MgNi2Ga, (110) thin film, about 8 Å thick | mBEEF | work function 4.38 eV
Y2GeCl2 (R-3m) | HSE12s | calculated band gap 0.47 eV
Ca4Ni3Bi8 (P-4m2), Va_Ni^{×} center (site 3 of 3), 30-atom cell | r2SCAN+rVV10 | density of states within about 0.4 eV of the Fermi level 0.606 states/eV per atom
Y10Ga3Sb3 (P-62m), H_i^{×} center, 32-atom cell | HSE06 | density of states within about 0.4 eV of the Fermi level 0.431 states/eV per atom
FeNi3B2 (C2), Va_B^{×} center (next to 2 B, 4 Fe and 4 Ni), 36-atom cell | HSE06 | density of states within about 0.4 eV of the Fermi level 0.274 states/eV per atom | spin polarisation near the Fermi level -22.26 % | net spin moment of the cell 22.11 μB | largest spin moment on one atom 3.131 μB
Y2SSeH2 (11-20) (P-3m1), 9.4 Å film | optB88-vdW (remark: doubtful: it includes the strain energy of another functional's geometry) | surface energy 1.31 J/m2
LaPt2SnP (Cmme), As substituting for P, 1 in 6 | PET-OMat-S (machine-learned potential) | substitution energy 0.36 eV
La3Al3Si (010) (Imm2), 6.6 Å film | PBEsol | work function 3.27 eV
Fe4Ni3Pt3Cu2 (I4/mmm) | SevenNet-0 (machine-learned potential) (remark: doubtful: it relaxed to a cell whose proportions differ from the given one's by over 8%) | bulk modulus 133 GPa
Zr3PtPd2Al3 (P-62m) | PET-OMat-S (machine-learned potential) (remark: doubtful: it relaxed to a cell whose proportions differ from the given one's by over 8%) | elastic constant C44 71.20 GPa | Poisson's ratio (Hill average) 0.387 | longitudinal speed of sound in a polycrystal 4.835 km/s | transverse speed of sound in a polycrystal 2.075 km/s | elastic Debye temperature 266.7 K
Sb2OSSe (C2/m) | SevenNet-0+D3(BJ) (machine-learned potential) | bulk modulus 32 GPa
TiSnPtS6 (Cm) | HSEsol | calculated band gap 1.67 eV
WTi2VC4 (010) (C2/m), 6.0 Å film | r²SCAN | mean distance to the nearest neighbour 2.011 Å | distance between the film's outermost nuclei 4.579 Å | shortest distance between two atoms 1.921 Å
Ba2Sr7 (P-3m1), Va_Sr^{×} center (next to 3 Ba and 5 Sr), 36-atom cell, Ba-rich | LDA (remark: doubtful: it includes the strain energy of another functional's geometry) | formation energy 2.16 eV
In6NSbP2As2 (Cm) | PET-MAD-S 1.6 (machine-learned potential) | formation energy -0.18 eV/atom
BaBOF3 (P21/c), Se_F center (site 2 of 3), 1 in 24 | r2SCAN+D3(BJ)-ATM (remark: doubtful: the cell isn't fully relaxed) | net spin moment of the cell 1 μB | largest spin moment on one atom 0.740 μB
Pd4NiIn5 (P4/mmm), (110) surface, 9.1 Å film | r²SCAN | work function 4.52 eV
Fr2GeAs2 (Ibam) | PBEsol | transverse speed of sound in a polycrystal 1.070 km/s | elastic Debye temperature 106.8 K
ScFeGe (001) (I4/mmm), 12.5 Å film | r²SCAN (remark: doubtful) | work function 3.49 eV
ordered GaTe0.375Se0.125S0.5 (P1), Te_i^{×} center, 32-atom cell | PBE0-1/3 | calculated widest gap near the Fermi level 2.195 eV | calculated gap between filled and empty levels 2.195 eV
ordered Si0.5Sn0.5 (001) (P4322), 5.9 Å film, hydrogen-capped | HSE06 | calculated smallest direct gap 2.487 eV
Sc4AsTe3 (Cmmm), P substituting for As, 1 in 4 | HSE06 | density of states within about 0.4 eV of the Fermi level 0.420 states/eV per atom
Ir4Ni (100) (I4/m), 8.9 Å film | HSE06 (remark: doubtful: it includes the strain energy of another functional's geometry) | surface energy 3.45 J/m2
V3Al (110) (P4/mmm), 6.5 Å film | SOGGA | density of states within about 0.2 eV of the Fermi level 1.218 states/eV per atom